First-principles data

SrZrTeO₆ (P312) by DD-r2SCANH → strong-absorption onset (α = 10 μm⁻¹) 7.043 eV, optical reflectance for 589 nm light 7.441 %, refractive index n (λ = 589 nm) 1.750, Im(ñ) at 589 nm 0.000, refractive index n (λ = 193 nm) 2.050, Im(ñ) at 193 nm 0.009
InSeO₃H (P1̄) by hybrid DFT (HSE06) → strong-absorption onset (α = 10 μm⁻¹) 4.610 eV, optical reflectance for 589 nm light 11.18 %, refractive index n (λ = 589 nm) 2.005, Im(ñ) at 589 nm 0.000, refractive index n (λ = 193 nm) 2.415, Im(ñ) at 193 nm 0.735
Na₂LiAu₃C₆ (R32) by DFT (r2SCAN) → strong-absorption onset (α = 10 μm⁻¹) 2.566 eV, refractive index n (λ = 589 nm) 2.525, refractive index n (λ = 193 nm) 1.251, Im(ñ) at 193 nm 0.693
Tl₆WO₁₂ (R3̄) by hybrid DFT (HSE06) → strong-absorption onset (α = 10 μm⁻¹) 2.965 eV, optical reflectance for 589 nm light 21.54 %, refractive index n (λ = 589 nm) 2.726, Im(ñ) at 589 nm 0.116, refractive index n (λ = 193 nm) 1.700, Im(ñ) at 193 nm 1.344
BNH₅Cl (Cmc2₁) by r2SCAN+D3(BJ) → strong-absorption onset (α = 10 μm⁻¹) 7.193 eV, optical reflectance for 589 nm light 6.165 %, refractive index n (λ = 589 nm) 1.661, Im(ñ) at 589 nm 0.000, refractive index n (λ = 193 nm) 1.958, Im(ñ) at 193 nm 0.002
TiRuFeGe (F4̄3m) by hybrid DFT (HSE06) → strong-absorption onset (α = 10 μm⁻¹) 1.964 eV, optical reflectance for 589 nm light 47.67 %, refractive index n (λ = 589 nm) 5.408, Im(ñ) at 589 nm 0.528, refractive index n (λ = 193 nm) 1.581, Im(ñ) at 193 nm 3.127
indium monoxide (InO) (P4₁2₁2) by DFT (r2SCAN) → strong-absorption onset (α = 10 μm⁻¹) 3.085 eV, optical reflectance for 589 nm light 14.76 %, refractive index n (λ = 589 nm) 2.248, Im(ñ) at 589 nm 0.000, refractive index n (λ = 193 nm) 1.603, Im(ñ) at 193 nm 1.193
TiGeO₄ (C2/m), C2/m configuration, 25% heteroatomic pairs by DFT (PBEsol) → strong-absorption onset (α = 10 μm⁻¹) 3.229 eV, optical reflectance for 589 nm light 18.57 %, refractive index n (λ = 589 nm) 2.514, Im(ñ) at 589 nm 0.000, refractive index n (λ = 193 nm) 2.301, Im(ñ) at 193 nm 0.974
In₂SnF₄ (I4/mmm) by hybrid DFT (HSE06) → strong-absorption onset (α = 10 μm⁻¹) 2.826 eV, optical reflectance for 589 nm light 20.53 %, refractive index n (λ = 589 nm) 2.657, Im(ñ) at 589 nm 0.000, refractive index n (λ = 193 nm) 1.413, Im(ñ) at 193 nm 0.820
germanium (Ge) (P4₃2₁2), (100)-plane biaxial strain: +3% by DFT (LDA) → strong-absorption onset (α = 10 μm⁻¹) 0.957 eV, optical reflectance for 589 nm light 64.53 %, refractive index n (λ = 589 nm) 5.471, Im(ñ) at 589 nm 4.452, refractive index n (λ = 193 nm) 0.753, Im(ñ) at 193 nm 2.447; vs experimental value: unstrained Ge (diamond, Fd-3m): refractive index = 4 (298 K)
ordered Ca₂AlGeAs₀.₅P₀.₅ (Pm) by r2SCANh → strong-absorption onset (α = 10 μm⁻¹) 2.126 eV, optical reflectance for 589 nm light 36.74 %, refractive index n (λ = 589 nm) 4.027, refractive index n (λ = 193 nm) 1.296, Im(ñ) at 193 nm 2.169
HfPtS₃Te (P3m1), +4.5% uniaxial deformation along [0001] by MN15-L → strong-absorption onset (α = 10 μm⁻¹) 1.528 eV, optical reflectance for 589 nm light 35.23 %, refractive index n (λ = 589 nm) 3.284, Im(ñ) at 589 nm 1.388, refractive index n (λ = 193 nm) 2.314, Im(ñ) at 193 nm 1.647